Simulation summary

HSE06 gives a Ga dangling bond with three N back-bonds and added NH2 near the SiO2 interface on the polar faces of Al0.25Ga0.75N (0.6 Å from interface 1 on the Al0.25Ga0.75N side, metal-face Al0.25Ga0.75N(0001) in contact with SiO2) (remark: one site in one model; a metastable level; a lower structure may be missing; the passivant also bonds to other atoms; its depth differs with its charge; this method missed its lab check) a Fermi level position above the Al0.25Ga0.75N VBM where the stable charge state changes between +2 and +1 of 0.95 eV and a Fermi level position above the Al0.25Ga0.75N VBM where the stable charge state changes between +1 and 0 of 0.35 eV.
r2SCAN+rVV10 predicts that adsorbed TaCl5 on bare Ni(111) (associative (non-dissociative) adsorption at 1.20 nm⁻²) has an adsorbate net charge from Bader analysis of -0.65 e, a ΔΦ of 0.41 eV and an adsorbate spin magnetic moment from Hirshfeld partitioning (absolute value) of 0.15 Bohr magnetons.
r2SCAN on HSE06 geometries gives S on O's site next to interstitial F in monoclinic HfO2 in P21/c (charge 0, spin 1/2, on the O site with 3 Hf at a mean 2.08 Å, about C1 symmetry, nucleus: O with 4 Hf at 2.16 to 2.31 Å, 2.94 Å from the atom with the most spin) (remark: this charge is never the stable one; in a test radical the isotropic part was over 25% off the all-electron value) an isotropic hyperfine parameter a for ¹⁷O of -11.0 MHz and an A_dip(¹⁷O) (A∥ = A_iso + 2A_dip) of -3.28 MHz.
r²SCAN predicts that a Ga atom (bonded to 4 O; 3.42 Å from the defect) at interstitial H (charge +1; as a hydroxyl; nearest metals Ga at 2.4 Å, Zn at 2.4 Å, Ga at 2.7 Å, Ga at 2.7 Å and Zn at 2.9 Å) in Ga-Zn-O in the amorphous phase (Ga:Zn at. ratio 1:1) (remark: such values missed their lab check; a learned potential made the glass; includes a lasting rearrangement of the glass) has a nuclear quadrupole coupling constant C_Q of ⁷¹Ga of 22.6 MHz and a quadrupole asymmetry parameter η of 0.52.
r²SCAN predicts that an In atom (bonded to 5 O; 3.75 Å from the defect) at an O vacancy with one H 4.2 Å away (charge -1; as H on metal; the missing O was bonded to 4 Zn; the metals nearest to the vacant site are Zn at 1.5 Å, Zn at 1.7 Å, In at 2.1 Å, Zn at 2.7 Å and Zn at 3.3 Å) in amorphous indium gallium zinc oxide with an atomic ratio of In:Ga:Zn = 1:1:4 (remark: such values missed their lab check, which had only other elements; a learned potential made the glass; it may ionize in a larger cell; metals trap two of the electrons, and in HSE06 such forms are almost never as stable as charge +1) has a C_Q(¹¹⁵In) of 200 MHz and a quadrupole asymmetry parameter η of 0.27.
ωB97M-V//r2SCAN+rVV10 with a CCSD(T) cluster correction predicts that the ligand transfer F* + AlH(CH3)2 → H* + AlF(CH3)2, which hands H to a top Si atom (originally bonded to 3 O and 1 F) on crystalline SiO2 in the α-cristobalite form, (101) face, with 4.9 F atoms/nm² (lateral cell area of 1.63 nm²) (remark: r2SCAN+rVV10 missed its lab check on barriers; a higher saddle may lie on the way) has an Ea from the adsorbed state of 0.27 eV, an energy of the transition state relative to the isolated reactants of -0.23 eV, a reverse activation energy from the adsorbed products of 0.83 eV and a largest cumulative energy rise from any state to a later one on the reaction and desorption pathway of 0.56 eV.
r2SCAN on r2SCAN+rVV10 geometries gives the reaction Si-H + H2S → Si-SH + H2 of one molecule with one Si-H bond in a-SiC:H with 42 at.% H (modeled as Si40C44H60) (H bound to 1 Si is displaced from Si with 2 H and 2 C ligands, at a single representative 1.49 Å bond) (remark: not checked against measurements; the glass is a bond-switching model) an E(pre-reaction complex) − E(empty glass) − E(free molecule) of 0.67 eV.
optB88-vdW//rev-vdW-DF2 predicts that dissociation of adsorbed Al(C2H5)2(CH3O) into adsorbed Al(C2H5)2 and CH3O on the Al-terminated (110) surface of D0₂₃ ZrAl3 (remark: the same calculation in rev-vdW-DF2 missed its lab check; a reactant or product has no intact minimum) has an activation barrier relative to the adsorbed reactant of 0.54 eV and an ETS relative to the gas-phase reactant of -1.55 eV.
r2SCAN+rVV10 predicts that the reaction AsH3(g) → AsH2* + H* (dissociative adsorption) at the two atoms of one dimer (bare As and bare As) on clean AlAs(001)-c(4×4)β (the dimer is the middle one of its block, 1.28 nm² cell) (remark: its k-points omit Γ, so the gap may be too wide) has a computed band gap of the thin slab before the reaction step (surface states included) of 1.17 eV and a computed thin-slab Eg at the TS including surface states of 0.98 eV.
HSE06 predicts that Cr on Zn's site in wurtzite ZnO in P63mc (charge +1, spin 3/2, about Cs symmetry, nucleus: O with 1 Cr at 1.88 Å and 3 Zn at 2.03 to 2.05 Å, 1.88 Å from the atom with the most spin) has an isotropic hyperfine parameter a for ¹⁷O of 1.83 MHz, an A_dip(¹⁷O) (A∥ = A_iso + 2A_dip) of 3.12 MHz, a quadrupolar coupling constant χ of oxygen-17 of -1.50 MHz, a η of 0.15, a spin-up minus spin-down electron count in the atom's Voronoi cell of 0.034 electrons and a s-projected spin magnetization within the atom's PAW sphere of -0.001 electrons.
a mean-field microkinetic model on optB88-vdW//rev-vdW-DF2 (worse than guessing on published processes) predicts that thermal Ru ALD (Ru(acac)2(CO)2 + H2O) on Ru(0001) (doses: 10 Pa for 2 s then 100 Pa for 10 s, with 5 s purges, acac: acetylacetonate) (remark: this model missed its lab check; the model has no sink for the precursor's carbon, so any that stays limits growth; no growth of Ru, with solid C favoured; that may be false, as this functional puts deposition too far uphill) has a net growth per cycle (GPC) of Ru at 200 °C of 0.092 atoms/nm².
r²SCAN predicts that a copper dopant on a silicon site in 4H-silicon carbide (4H, Si(h) site, q = -2, S = 1/2) (remark: rough, as its electronic state depends on the k-points) has a copper–carbon distance for the 2 closest carbon neighbors of 2.01 Å, a distance between Cu and its 3rd closest C neighbor of 2.02 Å and an interatomic distance r(Cu–C) to the 4th closest C atom of 2.04 Å.
HSE06 gives a carbon dopant on an oxygen site next to a magnesium dopant on a zirconium site in monoclinic zirconium dioxide in P21/c (charge -1, spin 1/2, on the O site with 3 Zr at a mean 2.09 Å, about C1 symmetry, nucleus: O with 1 C at 1.40 Å, 1 Mg at 2.05 Å and 2 Zr at 2.12 to 2.53 Å, 1.4 Å from the atom with the most spin) (remark: this charge is never the stable one) a smallest-magnitude principal value of the ¹⁷O hyperfine tensor of 6.56 MHz, a ¹⁷O principal hyperfine coupling constant (middle by magnitude) of 8.65 MHz, a largest-magnitude principal value of the ¹⁷O hyperfine tensor of -60.8 MHz and a core-polarization contribution to the ¹⁷O isotropic hyperfine coupling constant of 19.0 MHz.
HISS gives Pd on C's site in C in Fd-3m (net spin 3 μB at charge -1 and 2 μB at charge -2) a total mass-weighted distortion ΔQ (-1/-2) of 1.07 amu^½ Å and a largest atomic displacement between the -1 and -2 charge states of 0.10 Å.
PBEsol on HSE06 geometries gives a gallium dopant on an aluminum site next to an oxygen interstitial in α-aluminum oxide in R-3c (charge -1, spin 1/2, about C1 symmetry, nucleus: Al with 6 O at 1.84 to 2.04 Å, 2.73 Å from the atom with the most spin) (remark: this charge is never the stable one) a ²⁷Al nuclear quadrupole coupling constant (NQCC) of -7.30 MHz and a spin-up minus spin-down electron count in the atom's Voronoi cell of -0.004 electrons.
HSE06 on r2SCAN+rVV10 geometries predicts that Be/Zr co-doped rocksalt AlN with 8.33% Be and 8.33% Zr on the cation sites (zero external stress, random alloy modelled by one Al40Be4Zr4N48 SQS) (remark: this method missed its lab check) has a computed band gap Eg (counting any defect levels) of 3.1 eV.